Simulation summary

crystal & system & functional & remark & result \\
\hline
Cu on Ga's site near the interface of amorphous SiO2 on amorphous InGaZnO4 & 2.8 Å into the amorphous InGaZnO4 from interface 1 & HISS & one site in one model; a metastable level in HSE06; includes a wider rearrangement of the stack & defect level (0/-1) above E$_{V}$ of a-InGaZnO$_{4}$ 1.22 eV \\
a Ga vacancy near the interface of amorphous Al2O3 on amorphous InGaZnO4 & 2.2 Å into the amorphous InGaZnO4 from interface 1 & HISS & one site in one model; a metastable level in HSE06; includes a wider rearrangement of the stack; the same calculation in HSE06 missed its lab check & defect level (+3/+2) above E$_{V}$ of a-InGaZnO$_{4}$ 1.59 eV; defect level (+2/+1) above E$_{V}$ of a-InGaZnO$_{4}$ 1.44 eV \\